We ran Meep, on r2SCAN with the gap of HSE06 on TaSbO4 [#9] and found that its efficiency η of a metalens zone (λ = 365 nm) is 86 %.
When Sc2Ti3O9 [#63] is calculated with Meep, on r2SCAN with the gap of HSE06, the efficiency η of a metalens zone (λ = 365 nm) is 77 %.
When HfTiO4 [#13] is calculated with Meep, on r2SCAN with the gap of HSE06, the efficiency η of a metalens zone (λ = 365 nm) is 78 %.
We ran Meep, on r2SCAN with the gap of HSE06 on Li2Zn2Mo2O9 [P-3c1] and found that its efficiency η of a metalens zone (λ = 365 nm) is 87 %.
When LiCaTiTaO6 [#4] is calculated with Meep, on r2SCAN with the gap of HSE06, the efficiency η of a metalens zone (λ = 365 nm) is 75 %.